Computed values

* cubic scandium oxide (space group No. 206), Al substituting for Sc next to F substituting for O, charge +1, C1 symmetry, atom: the defect's Al, with 5 O and 1 F as neighbours: PBEsol at r2SCAN's lattice highest local vibrational mode (LVM) frequency with only this atom allowed to move 401 cm-1
* diamond cubic Si (space group Fd-3m), Al on Si's site next to interstitial Fe, charge +1, Cs symmetry, atom: the defect's Al, with 4 Si and 1 Fe as neighbours: PBEsol at r2SCAN's lattice highest single-atom vibrational wavenumber in a 64-site cell with one k-point and all other atoms frozen 396 cm-1
* β-gallium oxide, Li substituting for Ga next to Si substituting for Ga, charge -1, at a 4-fold site of Ga and a 6-fold site of Ga, C1 symmetry, atom: the defect's Si, with 4 O as neighbours: r2SCAN highest local vibrational mode (LVM) frequency with only this atom allowed to move 698 cm-1, Einstein wavenumber along the intermediate principal axis (all other atoms fixed) 621 cm-1, single-atom vibrational frequency in the softest direction with all other atoms frozen 596 cm-1
* 4H-silicon carbide, Ga substituting for Si next to O substituting for C, 4H polytype, charge 0, C1 symmetry, atom: the defect's O, with 2 Si and 1 Ga as neighbours: r2SCAN highest local vibrational mode (LVM) frequency with only this atom allowed to move 580 cm-1, Einstein wavenumber along the intermediate principal axis (all other atoms fixed) 431 cm-1, single-atom vibrational frequency in the softest direction with all other atoms frozen 293 cm-1
* magnesium oxide, Al substituting for Mg next to B substituting for Mg, charge +1, Cs symmetry, atom: the defect's Al, with 6 O as neighbours: r2SCAN highest local vibrational mode (LVM) frequency with only this atom allowed to move 419 cm-1, Einstein wavenumber along the intermediate principal axis (all other atoms fixed) 410 cm-1, single-atom vibrational frequency in the softest direction with all other atoms frozen 368 cm-1
* sinoite (disilicon dinitride oxide), Al substituting for Si next to P substituting for Si, charge 0, C1 symmetry, atom: the defect's P, with 1 O and 3 N as neighbours: HSE06 at r2SCAN's lattice highest local vibrational mode (LVM) frequency with only this atom allowed to move 758 cm-1
* aluminum nitride, Be substituting for Al next to Ge substituting for Al, charge +1, C1 symmetry, atom: the defect's Be, with 3 N as neighbours: r2SCAN highest local vibrational mode (LVM) frequency with only this atom allowed to move 672 cm-1, Einstein wavenumber along the intermediate principal axis (all other atoms fixed) 601 cm-1, single-atom vibrational frequency in the softest direction with all other atoms frozen 444 cm-1
* zinc blende Si₀.₅Ge₀.₅, S substituting for Si, an ordered alloy, charge 0, Td symmetry, atom: the defect's S, with 4 Ge as neighbours: PBEsol at r2SCAN's lattice (remark: the cell may be too small; may depend on the cell's size and k-points) highest local vibrational mode (LVM) frequency with only this atom allowed to move 188 cm-1